With r2SCAN+rVV10, we obtain for orthorhombic CeCl2F6 (space group Immm, No. 71) a volume of 16.2 Å³ per atom. With r2SCAN, we obtain for NaSbSe2 (space group Fd-3m) a volume of 25.7 Å³ per atom.